Simulation summary

Nb-doped 2H-WSe2 (P63/mmc) with 4.17% of W sites substituted (6.7×10²⁰ cm⁻³), layered crystal in bulk form, neutral dopant superlattice, r2SCAN+rVV10 cell parameters of the undoped host, SOC excluded | r²SCAN on r²SCAN+rVV10 geometries (remark: the same calculation in HSE06 missed its lab check) | rigid-band optical mass of the undoped host at the same hole density: 0.858 m₀ | unscreened plasma frequency ħω_p (rigid-band model of the undoped host, same hole density): 1.04 eV
2H-MoSe2 (P63/mmc) with Ta on 4.17% of the Mo sites (6.7×10²⁰ cm⁻³), bulk layered crystal, periodic array of neutral dopants, at the undoped r2SCAN+rVV10 lattice, no spin-orbit coupling | TASK on r²SCAN+rVV10 geometries (remark: the same calculation in HSE06 missed its lab check) | rigid-band optical mass of the undoped host at the same hole density: 0.949 m₀ | unscreened plasma frequency ħω_p (rigid-band model of the undoped host, same hole density): 0.989 eV